Simulation summary

LiYCl4 (C2/m), +2% uniaxial strain along [010] by HSE06+D3 → calculated E_g 5.24 eV
tetragonal Bi2O2Se (#139), at 10 GPa by HSE → calculated E_g 1.22 eV